Calculated properties

Mg₂Mo₃O₈ (P6₃mc, no. 186) was studied in r2SCAN, where its calculated band gap E_g equals 1.99 eV.

Within r²SCAN, for the best-conducting or the mean polarisation, BaNdNbVO₆ (P4̄2₁m, no. 113) (remark: above a zero of ε1 at 0.82 eV that is too damped to count) is found to have an energy of the first plasmon for the polarisation of highest conductivity or averaged over polarisations of 13.35 eV.

Mg2NiO3 (P-3m1) was studied in r²SCAN+U, where its heat of formation equals -2.44 eV atom⁻¹.

Within an index that was given by hand, Os₂TiAl (Fm3̄m, no. 225) (gap: HSE06, wavelength: 365, period: 100, width: 30, height: 150) (remark: with an index that was given by hand) is found to have a wire-grid PER at 365 nm of 55.7 dB, a TM transmittance of the wire-grid polarizer at 365 nm of 58 %, an index of refraction of the film at 365 nm of 3.99 and an optical constant k of the film at 365 nm of 2.32.